Calculated properties

Within RPBE on r²SCAN+rVV10 geometries, a ferroelectric Pca2_1 Hf0.5Zr0.5O2(001) film sandwiched between Mo(110) electrodes under short-circuit conditions (bcc molybdenum constrained to the film's in-plane cell, ordered alloy 8 cationic layers thick, one domain, sharp interfaces, 1/2 surplus hydrogen per outer-layer cation on the top-electrode side, polarization defined against cubic fluorite and pointing to that side) (remark: the same calculation in HSE06 missed its lab check) is found to have an electron barrier (interface that the polarization points away from) of 1.51 eV, an electron barrier (interface that the polarization points toward) of 1.62 eV, a hole barrier (interface that the polarization points away from) of 2.64 eV and a hole barrier (interface that the polarization points toward) of 2.53 eV.
Within spin-polarized r²SCAN+rVV10 on geometries relaxed without spin, the SrMoO3(001)/wz-AlN(0001)/SrMoO3(001) heterostructure in short circuit with SrO electrode termination at both interfaces (8 cation planes thick, cubic perovskite SrMoO3 strained to fit the film, single domain) (remark: the same calculation in HSE06 missed its lab check; an electrode reconstructed; an interface reacted; sensitive to spin) is found to have an electron barrier (interface that the polarization points away from) of 4.05 eV, an electron barrier (interface that the polarization points toward) of -0.02 eV, a hole barrier (interface that the polarization points away from) of 0.76 eV and a hole barrier (interface that the polarization points toward) of 4.82 eV.
a shorted capacitor of polar (Pca21) ZrO2 (001) between N-ended WN(0001) electrodes (8 cation planes thick, NiAs-type WN strained to fit the film, abrupt single-domain model, polarization counted from cubic fluorite) was studied in PBEsol on r²SCAN+rVV10 geometries (remark: the same calculation in HSE06 missed its lab check; the electrode is strained by up to 6.8%; an electrode reconstructed), where its electron barrier (interface that the polarization points away from) equals 1.08 eV, its electron barrier (interface that the polarization points toward) equals 2.61 eV, its hole barrier (interface that the polarization points away from) equals 2.80 eV and its hole barrier (interface that the polarization points toward) equals 1.27 eV.
Within HSE06 band edges on the r²SCAN+rVV10 line-up, a short-circuited IrO2(100)/HfO2(001)/IrO2(100) capacitor with a polar Pca2_1 film and O-terminated electrodes (8 cation planes thick, rutile IrO2 strained to fit the film, abrupt single-domain model, polarization counted from cubic fluorite) (remark: this method missed its lab check; the electrode is strained by up to 5.1%; the film became distorted at an interface) is found to have an electron barrier (interface that the polarization points away from) of 4.39 eV, an electron barrier (interface that the polarization points toward) of 2.46 eV, a hole barrier (interface that the polarization points away from) of 1.72 eV and a hole barrier (interface that the polarization points toward) of 3.65 eV.
Within r²SCAN+rVV10, a wurtzite Al0.67Sc0.33N(0001) thin-film capacitor with its top and bottom Al(111) electrodes shorted together (single-domain ordered-alloy slab with 8 cation planes, minority cations forming zigzag chains, fcc aluminum strained to fit the slab, atomically abrupt interfaces) (remark: the same calculation in HSE06 missed its lab check; an electrode reconstructed) is found to have an electron barrier (interface that the polarization points away from) of 0.97 eV, an electron barrier (interface that the polarization points toward) of 1.14 eV, a hole barrier (interface that the polarization points away from) of 2.38 eV and a hole barrier (interface that the polarization points toward) of 2.22 eV.
a short-circuited TiN(111)/Hf0.5Zr0.5O2(001)/TiN(111) capacitor with a polar Pca2_1 film and Ti-terminated electrodes (8 cation planes thick, ordered alloy, at +2% biaxial strain, rock-salt TiN strained to fit the film, abrupt single-domain model, polarization counted from cubic fluorite) was studied in HSE06 band edges on the r²SCAN+rVV10 line-up (remark: this method missed its lab check; a band edge is near the Fermi level in r2SCAN+rVV10, so carriers may spill into the film), where its electron barrier (interface that the polarization points away from) equals 1.18 eV, its electron barrier (interface that the polarization points toward) equals 0.68 eV, its hole barrier (interface that the polarization points away from) equals 4.57 eV and its hole barrier (interface that the polarization points toward) equals 5.07 eV.
a ferroelectric Pca2_1 Hf0.5Zr0.5O2(111) film sandwiched between Ru(0001) electrodes under short-circuit conditions (6 cation planes thick, ordered alloy, hcp Ru strained to fit the film, abrupt single-domain model, polarization counted from cubic fluorite, with Si in place of all the outermost cations at its top interface, polarized away from the top interface) was studied in TASK on r²SCAN+rVV10 geometries (remark: the same calculation in HSE06 missed its lab check; the film became distorted at an interface), where its electron barrier (interface that the polarization points away from) equals 2.10 eV, its electron barrier (interface that the polarization points toward) equals 2.37 eV, its hole barrier (interface that the polarization points away from) equals 3.13 eV and its hole barrier (interface that the polarization points toward) equals 2.87 eV.
Within PBEsol on r²SCAN+rVV10 geometries, a ferroelectric Pca2_1 Hf0.5Zr0.5O2(001) film sandwiched between W(110) electrodes under short-circuit conditions (8 cation planes thick, ordered alloy, bcc W strained to fit the film, abrupt single-domain model, polarization counted from cubic fluorite, with W in place of all the outermost cations and 1 O added for each outermost cation at its top interface, polarized toward the top interface) (remark: the same calculation in HSE06 missed its lab check) is found to have an electron barrier (interface that the polarization points away from) of 1.32 eV, an electron barrier (interface that the polarization points toward) of 1.15 eV, a hole barrier (interface that the polarization points away from) of 2.72 eV and a hole barrier (interface that the polarization points toward) of 2.89 eV.
a wurtzite Al0.75Sc0.25N(0001) thin-film capacitor with its top and bottom Ni(111) electrodes shorted together (single-domain ordered-alloy slab with 8 cation planes, minority cations forming zigzag chains, fcc nickel strained to fit the slab, atomically abrupt interfaces) was studied in HSE06 band edges on the r²SCAN+rVV10 line-up (remark: this method missed its lab check), where its electron barrier (interface that the polarization points away from) equals 2.40 eV, its electron barrier (interface that the polarization points toward) equals 2.69 eV, its hole barrier (interface that the polarization points away from) equals 2.65 eV and its hole barrier (interface that the polarization points toward) equals 2.37 eV.
Within HSE06 band edges on the r²SCAN+rVV10 line-up, a capacitor at V = 0 (film: wurtzite AlN (0001), both electrodes: VN (111) with V termination) (t_FE = 8 cation layers, VN (rock salt) strained to the FE, abrupt interfaces, single domain) (remark: this method missed its lab check; the electrode is strained by up to 5.6%; an electrode reconstructed) is found to have an electron barrier (interface that the polarization points away from) of 1.72 eV, an electron barrier (interface that the polarization points toward) of 3.08 eV, a hole barrier (interface that the polarization points away from) of 3.99 eV and a hole barrier (interface that the polarization points toward) of 2.63 eV.
a shorted capacitor of wurtzite AlN (0001) between Hf-ended HfN(111) electrodes (8 cation planes thick, rock-salt HfN strained to fit the film, abrupt single-domain model) was studied in r²SCAN+rVV10 (remark: the same calculation in HSE06 missed its lab check), where its electron barrier (interface that the polarization points away from) equals 0.65 eV, its electron barrier (interface that the polarization points toward) equals 2.29 eV, its hole barrier (interface that the polarization points away from) equals 4.31 eV and its hole barrier (interface that the polarization points toward) equals 2.67 eV.
Within HSE06 band edges on the r²SCAN+rVV10 line-up, a capacitor at V = 0 (film: wurtzite Al0.67Sc0.33N (0001), both electrodes: TaC (111) with C termination) (monodomain ordered-alloy ferroelectric (zigzag minority-cation chains) 8 cation layers thick, B1 TaC constrained to its in-plane lattice, abrupt interfaces) (remark: this method missed its lab check) is found to have an electron barrier (interface that the polarization points away from) of 2.12 eV, an electron barrier (interface that the polarization points toward) of 2.54 eV, a hole barrier (interface that the polarization points away from) of 2.16 eV and a hole barrier (interface that the polarization points toward) of 1.74 eV.
a tetragonal PbTiO3(001) film (space group P4mm) between two short-circuited SrO-terminated SrRuO3(001) electrodes (17 cation planes thick, ending in TiO2, cubic perovskite SrRuO3 strained to fit the film, abrupt single-domain model, with Hf in place of all the outermost cations at its top interface, polarized away from the top interface) was studied in spin-polarized r²SCAN+rVV10 on geometries relaxed without spin (remark: the same calculation in HSE06 missed its lab check; sensitive to spin; carriers spilled into the film in r2SCAN+rVV10, so barriers and fields reflect a pinned band edge, not the interface), where its electron barrier (interface that the polarization points away from) equals 0.82 eV, its electron barrier (interface that the polarization points toward) equals -0.33 eV, its hole barrier (interface that the polarization points away from) equals 1.15 eV and its hole barrier (interface that the polarization points toward) equals 2.30 eV.
Within RPBE on r²SCAN+rVV10 geometries, a short-circuited Pt(001)/PbTiO3(001)/Pt(001) capacitor with a tetragonal P4mm film (17 cation planes thick, ending in PbO, fcc Pt strained to fit the film, abrupt single-domain model, with La in place of all the outermost cations at its top interface, polarized away from the top interface) (remark: the same calculation in HSE06 missed its lab check; a band edge is near the Fermi level in r2SCAN+rVV10, so carriers may spill into the film) is found to have an electron barrier (interface that the polarization points away from) of 1.58 eV, an electron barrier (interface that the polarization points toward) of 0.79 eV, a hole barrier (interface that the polarization points away from) of 0.18 eV and a hole barrier (interface that the polarization points toward) of 0.97 eV.
Within TASK on r²SCAN+rVV10 geometries, a metal–ferroelectric–metal stack (P4mm PbTiO3 (001) film, TiN (001) electrodes, short-circuited) (17 cation planes thick, ending in TiO2, rock-salt TiN strained to fit the film, abrupt single-domain model) (remark: the same calculation in HSE06 missed its lab check; the electrode is strained by up to 8.1%; sensitive to the k-mesh; carriers spilled into the film in r2SCAN+rVV10, so barriers and fields reflect a pinned band edge, not the interface) is found to have an electron barrier (interface that the polarization points away from) of -0.01 eV, an electron barrier (interface that the polarization points toward) of -0.37 eV, a hole barrier (interface that the polarization points away from) of 2.46 eV and a hole barrier (interface that the polarization points toward) of 2.82 eV.
Within PBEsol on r²SCAN+rVV10 geometries, a shorted capacitor of wurtzite Zn0.67Mg0.33O (0001) between Ir(111) electrodes (8 cation planes thick, ordered alloy with zigzag chains of the rarer cation, fcc Ir strained to fit the film, abrupt single-domain model) (remark: the same calculation in HSE06 missed its lab check; a band edge is near the Fermi level in r2SCAN+rVV10, so carriers may spill into the film) is found to have an electron barrier (interface that the polarization points away from) of -0.24 eV, an electron barrier (interface that the polarization points toward) of 0.63 eV, a hole barrier (interface that the polarization points away from) of 1.85 eV and a hole barrier (interface that the polarization points toward) of 0.98 eV.